Simulation summary

gaseous La(OAc)3 (name: tris(acetato)lanthanum) was studied in ωB97M-V//ωB97X-D3(BJ) (remark: the ion is at best metastable), where its contribution of lanthanum 6s atomic orbitals to the molecular orbital holding the excess electron in the relaxed anion equals 39 %, its contribution of lanthanum 5d atomic orbitals to the molecular orbital holding the excess electron in the relaxed anion equals 23 %, its fraction of the relaxed anion's excess-electron orbital outside the occupied free-atom shells equals 33 % and its rms radius of the added electron's orbital at the anion equilibrium geometry equals 3.2 angstrom.